{"formula": "monoclinic C₄Si₃Ti", "sg": "Cm", "xc": "PBEsol", "formation energy per atom [eV atom⁻¹]": 0.32}
{"formula": "orthorhombic Mn₂PbSeTe₂", "sg": "Imm2", "xc": "r2SCAN", "formation energy per atom [eV atom⁻¹]": -0.53}
{"formula": "orthorhombic BiI₂S₂Sb", "sg": "Pmn2₁", "xc": "PBE+D3(BJ)", "formation energy per atom [eV atom⁻¹]": -0.60}
{"formula": "trigonal NbP₃TaW", "sg": "P3m1", "xc": "MACE-MPA-0 (machine-learned potential)", "formation energy per atom [eV atom⁻¹]": -0.76}
{"formula": "tetragonal S₄SeZn₅", "sg": "I4̄m2", "xc": "PET-MAD-S 1.6 (machine-learned potential)", "formation energy per atom [eV atom⁻¹]": -0.99}
{"formula": "MgCd5S3Se3", "sg": "P3m1", "xc": "revPBE", "remark": "doubtful: it includes the strain energy of another functional's geometry", "formation energy per atom [eV atom⁻¹]": -0.76}
{"formula": "monoclinic AlLa₂O₆Sc", "sg": "P2₁/c", "xc": "PBEsol", "formation energy per atom [eV atom⁻¹]": -3.49}
{"formula": "hexagonal PtSb₃Sc₅", "sg": "P6₃/mcm", "xc": "PBE", "formation energy per atom [eV atom⁻¹]": -0.92}